compound & symmetry & theory & formation energy [eV per atom] \\
\hline
Ba2HfOS3 & Cmcm & r2SCAN & -2.6 \\